[optB86b-vdW] bilayer of H-MoSTe (S-Mo-Te from the bottom) on H-MoSTe (Te-Mo-S from the bottom) midway between AbA BaB and AbA CbC stacking, sites lettered from the bottom, anions in capitals (remark: not checked against measurements; sensitive to the choice of valence shells): total energy relative to the AbA BaB configuration = 11.78 meV per unit cell, interlayer distance between facing atomic planes = 3.069 Å